{"compound": "clean amorphous InGaZnO4 after replacing O with 2 F at 3.4 nm⁻²", "system": "recoil ejection of GaF from the surface, kick along the outward normal to the group GaF as a whole with ligands that it shared with its neighbours, which has 2 Ga-O, 2 Ga-F and 1 F-Zn bonds to the surface and whose Ga lies 1.52 Å below the highest atom, 1.16 nm² cell at 0 K, one trajectory after a recoil of 14.89 eV", "method": "r2SCAN molecular dynamics", "remark": "a learned potential made the glass", "gain in potential energy (at 130.69 fs) [eV]": 8.08}
{"compound": "β-Si3N4", "system": "P_Si–Ti_Si center, charge +1, atom: Ti with 4 N at 1.86 to 1.94 Å, part of the defect", "method": "HSE06 ΔSCF on r2SCAN geometries", "remark": "such values missed their lab check, which had only other elements", "core-level Ti 2p binding-energy shift (relative to Ti on Si's site at charge 0) [eV]": 0.66}
{"compound": "amorphous Al2O3 on amorphous In3GaZn2O8", "system": "O atom (bonded to 2 Al at 1.93 to 1.98 Å, 1 Zn at 1.98 Å and 1 In at 2.18 Å; 3.0 Å from the defect's centre; 0.5 Å into the amorphous In3GaZn2O8 from the interface) at an In vacancy with added H (charge -2; 2.3 Å into the amorphous In3GaZn2O8 from the interface) in a stack", "method": "PBEsol ΔSCF on HSE06 geometries", "remark": "atoms' shifts narrowly missed their lab check; one small model of the interface; includes a wider rearrangement of the stack; atoms move off their sites", "core-level O 1s binding-energy shift (relative to the same atom without the defect) [eV]": -0.10, "initial-state part of the O 1s shift (relative to the same atom without the defect) [eV]": -0.33, "final-state (screening) part of the O 1s shift (relative to the same atom without the defect) [eV]": 0.23}
{"compound": "layered hexagonal (held flat) AlN with In on 12.5% of the cation sites and La on 12.5% of the cation sites", "system": "stress-free, one quasi-random Al36In6La6N48 cell", "method": "HSE06 on r2SCAN+rVV10 geometries", "remark": "not checked against measurements", "highest filled level relative to the wurtzite phase's (aligned at the anions) [eV]": 0.80, "lowest empty level relative to the wurtzite phase's (aligned at the anions) [eV]": 0.10}
{"compound": "glassy GeS2", "system": "reaction S-S + H2O → S-OH + H-S of one molecule with one S-S bond, at one typical 2.05 Å bond, attacked S bonded to 1 S and 1 Ge, leaving S bonded to 1 S and 1 Ge at 101° to the bond", "method": "PBE0-D3(BJ) on r2SCAN+rVV10 geometries", "remark": "not checked against measurements; a learned potential made the glass", "energy of the molecule beside the bond before it reacts (relative to the free gas and the empty glass) [eV]": -0.31}
{"compound": "gas-phase dissociation SiCpCl3 → SiCl3 + Cp", "method": "CCSD(T)//ωB97X-D3(BJ)", "remark": "not checked against measurements", "bond dissociation energy at 0 K [eV]": 3.30}
{"compound": "ordered In0.25Al0.75As", "space_group": "No. 215", "system": "Sn_Al center, ordered alloy, at the chemical-potential limit that minimizes the defect formation energy, μ_Sn = 0 eV and μ_Al = -1.1 eV referenced to the elements", "method": "r2SCAN with HSE06 band edges", "remark": "not checked against measurements", "formation energy with Fermi level at valence band top (charge +1) [eV]": -0.83, "formation energy with Fermi level at valence band top (charge -1) [eV]": 3.17, "formation energy with Fermi level in mid gap [eV]": 0.24}
{"compound": "H/Si(110) surface, H-covered everywhere but the reaction site", "system": "reaction C2H2(g) → C2H2* (addition to dangling bonds; one C atom bonds to each site) at two top atoms that face each other across a trough (bare Si and bare Si), 1.25 nm² surface cell", "method": "r2SCAN+rVV10", "remark": "not checked against measurements", "adsorption energy before reaction (negative if bound) [eV]": -0.15, "reaction energy (from the separated reactants to the product) [eV]": -3.00}